Computed values

Formula & Space group & Case & Method & Remark & Result \\
\hline
bixbyite In$_2$O$_3$ & - & tantalum substituting for indium (Ta$_\text{In}$), minimum-energy configuration at every charge state & HSE06 & not checked against measurements & relaxation volume (charge state +2, electron reservoir at the VBM) -1.9 Å^3; relaxation volume of the defect with charge +2, electron chemical potential at the CBM 10.0 Å^3; min. slope of formation energy vs. (001) biaxial tensile strain across orientational variants of the defect, q = +2, E$_F$ = VBM 16 meV/%; (dE_f/dε_∥)_max over orientations, (001) biaxial strain, tension positive, q = +2, E$_F$ = E$_{VBM}$ 26 meV/%; rate of change of the formation energy with uniaxial-stress tensile strain along [110], q = +2, Fermi energy at the valence band edge, lowest value over orientations 6 meV/%; max ∂E$_{form}$/∂ε for [110] uniaxial stress, tension positive, maximum taken over orientations, charge state q = +2, ε$_F$ = VBM 9 meV/% \\
HfZrO$_4$ & Pc & aluminum–hydrogen complex (Al$_\text{Zr}$–H$_\text{i}$), ordered alloy, lowest-energy configuration for each charge state & DD-r2SCAN & not checked against measurements & relaxation volume in charge state 0 -1.4 Å^3; dE_f/dε for biaxial strain in the (001) plane, tension positive, q = 0 45 meV/%; strain derivative of the defect formation energy under uniaxial tension along [100], charge state 0 -54 meV/% \\
AuAl$_2$ & Fm$\bar{3}$m & chlorine trapped by the aluminum vacancy, Cl coordination: 4 Au + 6 Al & r2SCAN & rough, from a coarse k-mesh & relaxation volume 8.5 Å^3 \\
cubic Y$_2$O$_3$ & Ia$\bar{3}$ & germanium at an interstitial site (Ge$_\text{i}$), at the global minimum of its migration energy profile & PBEsol & not checked against measurements & relaxation volume (charge state +4, electron reservoir at the VBM) 22.7 Å^3; relaxation volume of the defect with charge +4, electron chemical potential at the CBM 39.1 Å^3 \\